Computed values

trigonal BaLaAu2Sn2 (space group P-3m1), +1.5% [0001] uniaxial strain, lateral dimensions fixed by LDA → density of states within about 0.2 eV of the Fermi level 0.657 states/eV per atom
orthorhombic PbHg2ZnTe2S2 (space group Pmm2) by PBEsol → volume 30.1 Å³ per atom
orthorhombic Sc2S2Te (space group Immm) by M08-HX → calculated smallest direct gap 4.629 eV
Co2ZnSn (space group Fm-3m), +2.4% biaxial strain in the (110) plane by PBEsol → magnetic moment 0.10 μB per atom
Sc4P3Se (space group I4/mmm) by optB86b-vdW → volume 18.8 Å³ per atom
MoNbAl2 (space group P4/mmm), on the lattice of TiNbAl2 by HSE06 → density of states within about 0.2 eV of the Fermi level 0.572 states/eV per atom
orthorhombic InGaS2 (space group Pmn2_1), -0.8% uniaxial deformation along [010] by r2SCAN (remark: without LO-TO splitting) → highest zone-center phonon 374 cm⁻¹
Pt2Ge (space group I4/mmm) by r2SCAN → density 15.43 g/cm³, mean distance to the nearest neighbour 2.537 Å, lattice constant a 3.972 Å, lattice constant c 6.314 Å, mean distance from the Ge site to its 8 nearest neighbours 2.537 Å
trigonal BaCaZn2Ge2 (space group P-3m1), with the lattice vectors of BaCaZn2Sn2 by HSE06 → lowest optical phonon at the zone centre (negative if imaginary) 41.67 cm⁻¹
tetragonal Ti4RuAg (space group P4/mmm) by HSE06 → density of states within about 0.2 eV of the Fermi level 0.402 states/eV per atom, shear modulus (Hill average) 81.05 GPa, Young's modulus (Hill average) 204.2 GPa, elastic constant C11 300.9 GPa, elastic constant C12 61.97 GPa, elastic constant C13 95.29 GPa
tetragonal Ti2Ru3Al (space group P4/mmm), +1.2% (001) biaxial strain by r2SCAN (remark: doubtful) → density of states within about 0.2 eV of the Fermi level 0.437 states/eV per atom
Ni2Si (space group Pmmn) by PBEsol → phonon-limited resistivity at 300 K 11.6 μΩ cm; vs experiment: Ni2Si (orthorhombic, Pnma): resistivity = 25 μΩ cm (approximate)
γ′-tetracobalt nitride, +2.4% (001) biaxial strain by rVV10 → magnetic moment 1.27 μB per atom
MgY2F8 (space group C2/m), +1.5% uniaxial strain along [010] by LDA → volume 12.4 Å³ per atom
CuY3N (space group Pm-3m) by PET-MAD-S 1.6 (machine-learned potential) → longitudinal speed of sound in a polycrystal 5.336 km/s, transverse speed of sound in a polycrystal 3.089 km/s, elastic Debye temperature 368.6 K
HfTi2Fe6Sn3 (space group Immm) by PET-OMat-S (machine-learned potential) → transverse speed of sound in a polycrystal 3.313 km/s, elastic Debye temperature 452.8 K
La2NbAsO8 (space group I-4m2) by HSE06 → density 5.049 g/cm³, mean distance to the nearest neighbour 1.880 Å, lattice constant a 7.502 Å, lattice constant c 6.704 Å, mean distance from Nb to its 4 nearest neighbours 1.834 Å, mean distance from As to its 4 nearest neighbours 1.691 Å
monoclinic La2C2N4ClF (space group Pm) by PBEsol (remark: doubtful: two programs disagree under PBEsol) → electron effective mass 2.48 electron masses
tetragonal germanium disulphide (GeS2) (space group P4_12_12) by PBEsol → lowest optical phonon at the zone centre (negative if imaginary) 47.90 cm⁻¹
cubic RhCuAs (space group F-43m) by AM05 → bulk modulus 164 GPa
rhombohedral elemental selenium (Se) (space group R-3) by r2SCAN+D3(BJ) → density 4.788 g/cm³, mean distance to the nearest neighbour 2.367 Å, lattice constant a 11.26 Å, lattice constant c 4.488 Å, shortest distance from Se to another atom 2.367 Å; vs experiment: density = 4.71 g/cm³ (rhombohedral Se6 (cyclohexaselenium), 293 K, X-ray density, X-ray diffraction), a = 11.36, c = 4.43 Å (rhombohedral)
orthorhombic ZrRuAuZn (space group Pmmm) by rev-vdW-DF2 → formation energy -0.37 eV per atom
rhombohedral CdHfN2 (space group R-3m), -0.8% (0001) biaxial strain by r2SCAN (remark: doubtful: two programs disagree under PBEsol) → static dielectric constant 58.7
FeNiZn2 (space group P4/mmm) by MS-PBEl → volume 12.1 Å³ per atom